Computed values

- Zr2GeAs3 (P-4m2): r2SCAN ε″ (interband, 0.5 eV) 37, ε″ (interband, 0.75 eV) 26, ε″ (interband, 1 eV) 29, ε″ (interband, 1.25 eV) 19, ε″ (interband, 1.5 eV) 15, ε″ (interband, 2 eV) 14
- Ag7BiSe6 (R3): r2SCAN formation enthalpy -0.09 eV atom⁻¹
- Y4BSe2S (I-4m2): r2SCAN S quadrupolar coupling constant CQ (absolute value) 2.44 MHz, highest pure quadrupole resonance frequency of sulfur 1.22 MHz
- Ca2AgO3 (C2/m): r2SCAN average electron effective mass 0.42 m₀
- CaPbIn2O6 (R3): r2SCAN In–O nearest-neighbor distance 2.12 Å, Pb–O nearest-neighbor distance 2.17 Å, Ca–O nearest-neighbor distance 2.28 Å
- Na2CuRhO4 (P2/m): r2SCAN formation enthalpy -1.26 eV atom⁻¹
- NiRh6Zn (C2/m): r2SCAN atomic volume 13.3 Å3/atom
- Sr2LaIn2Sb4 (C2/m): r2SCAN+rVV10 elastic constant C46 -9.6 GPa
- VCr2B2 (P4/mbm): r2SCAN real part of the relative permittivity at 633 nm 4.7, imaginary relative permittivity (2nk) at 633 nm 27
- SrFeRhSi2 (I-4m2): r2SCAN logarithmic volume derivative of the magnetic moment 0.46, bulk modulus 71.8 GPa
- HfPt5Al (P4/mmm): r2SCAN density of electronic states at εF 0.29 per eV per atom
- Mg15Bi (P-6m2): r2SCAN mean Bader basin volume V_Bader of Mg 17.4 Å^3, mean Bader basin volume V_Bader of Bi 52.2 Å^3
- CaHfIrO6 (P-31c): r2SCAN Ir–O nearest-neighbor distance 1.93 Å, Hf–O nearest-neighbor distance 2.08 Å, Ca–O nearest-neighbor distance 2.38 Å
- BaCaLa2Pt (P4/mmm): r2SCAN ε″ (interband, 3 eV) 6.1, ε″ (interband, 5 eV) 4.0
- PuI4 (P-1): HSE06 calculated energy gap 0.32 eV
- CrO3 (Pnma): r2SCAN+rVV10 shear modulus of elasticity 14.0 GPa, E 33.9 GPa, Poisson's ratio (μ) 0.21, volumetric mass density 3.06 g/cc, bulk modulus 17.6 GPa, universal anisotropy index A^U 1.2; vs experiment: CrO3 (orthorhombic, Ama2): density 2.81 g/cm³